1. Ta_2 on clean Si(100)-p(2×2) with buckled dimers, most favorable adsorption geometry found, cluster unreacted with the surface: GGA-PBEsol (remark: the same calculation in r2SCAN+rVV10 missed its lab check; may include a change of the surface itself; rests on an intact structure that is metastable against reacting with the surface) binding energy per atom against isolated adatoms (positive if bound) -0.36 eV, energy to detach one atom as an isolated adatom -0.72 eV, energy per atom relative to the bulk metal 1.72 eV, binding energy per atom against free atoms (positive if bound) 7.21 eV